First-principles data

## AgTlTe (space group Pnma)
PBEsol results
Debye temperature from elastic wave velocities: 128.6 K

## PdNi2Ga (space group P4/mmm)
PET-OMat-S (machine-learned potential) results
Debye temperature from elastic wave velocities: 352.0 K

## V2AuC (space group R3m)
PBEsol results
Debye temperature from elastic wave velocities: 431.6 K

## LaBr2Cl (space group Cmcm)
HSE06 results
Debye temperature from elastic wave velocities: 121.4 K

## TiNiCuZn (space group F-43m)
PBEsol results
Debye temperature from elastic wave velocities: 385.2 K

## Na3LiCl3Br (space group P4/mmm)
MACE-MPA-0+D3(BJ) (machine-learned potential) results
Debye temperature from elastic wave velocities: 308.5 K

## Sr2CuAl (space group R3m)
PBEsol results
Debye temperature from elastic wave velocities: 151.2 K

## AlNi3Pt4 (space group I4/mmm)
EAM (force field) results
Debye temperature from elastic wave velocities: 273.0 K

## AlVPd2 (space group P4/mmm)
PBEsol results
Debye temperature from elastic wave velocities: 422.3 K

## Mg4BiSbN6 (space group Cm)
PET-MAD-S 1.6 (machine-learned potential) results
Debye temperature from elastic wave velocities: 475.9 K

## BeZn2Ge3As6 (space group C2)
PBEsol results
Debye temperature from elastic wave velocities: 340.5 K

## Sr2Mg4BiSb3 (space group Amm2)
PBEsol+D3(BJ) results
Debye temperature from elastic wave velocities: 177.6 K

## BaTiAs2O8 (space group P-3m1)
PBEsol results
Debye temperature from elastic wave velocities: 401.3 K

## PtPdPb (space group C2/m)
PBEsol results
Debye temperature from elastic wave velocities: 183.4 K

## RaSnCl5F (space group Cm)
PBEsol results
Debye temperature from elastic wave velocities: 153.8 K

## ZrSiC2 (space group Pmn21)
PBEsol results
Debye temperature from elastic wave velocities: 750.7 K

## CsBiS2 (space group R3m)
PBEsol results
Debye temperature from elastic wave velocities: 205.2 K

## Zn2Ge2PAs3 (space group C2)
MACE-MPA-0+D3(BJ) (machine-learned potential) results
Debye temperature from elastic wave velocities: 289.7 K

## Be3HgZn2Te6 (space group P3m1)
PBEsol results
Debye temperature from elastic wave velocities: 236.5 K

## Mg3Zn2Se2Te3 (space group Imm2)
PBEsol results
Debye temperature from elastic wave velocities: 207.0 K

## CaGaAsO (space group P63mc)
PBEsol results
Debye temperature from elastic wave velocities: 362.9 K

## MgLaAgP2 (space group P3m1)
PBEsol results
Debye temperature from elastic wave velocities: 354.8 K

## Al3N2P (space group P3m1)
HSE06 results
Debye temperature from elastic wave velocities: 715.8 K

## Sr4MgS5 (space group I4/mmm)
PBEsol results
Debye temperature from elastic wave velocities: 355.4 K

## HfIr2Zn (space group P4/mmm)
PBEsol results
Debye temperature from elastic wave velocities: 310.2 K

## NaAuBaTe2 (space group P2/c)
PBEsol results
Debye temperature from elastic wave velocities: 119.7 K

## MgZn3Se3Te (space group P3m1)
PBEsol results
Debye temperature from elastic wave velocities: 242.7 K

## La2P (space group Pnnm)
r2SCAN results
Debye temperature from elastic wave velocities: 183.2 K

## HfWNb2C4 (space group Pmmm)
PBEsol results
Debye temperature from elastic wave velocities: 644.1 K

## Rb2HfF4Cl2 (space group C2/m)
PBEsol results
Debye temperature from elastic wave velocities: 168.4 K

## ScSbS2F2 (space group Pmn21)
rVV10 results
Debye temperature from elastic wave velocities: 231.0 K

## RbAuH3 (space group I4/mmm)
optPBE-vdW results
Debye temperature from elastic wave velocities: 171.9 K